{"formula": "orthorhombic niobium antimonide (NbSb)", "sg": "Cmcm, no. 63", "xc": "DFT-r2SCAN", "D_calc [g/cm^3]": 7.71, "ΔE vs. competing phases [meV per atom]": 262, "atomisation energy per atom [eV/atom]": 4.58, "N(EF) [per eV per atom]": 0.45}
{"formula": "cubic thorium boride (ThB6)", "sg": "Pm-3m, no. 221", "lab value": "formation enthalpy = -66 kcal/mol (cubic, D2_1 type, 298 K)", "xc": "DFT-r2SCAN", "formation enthalpy [eV/atom]": -0.53}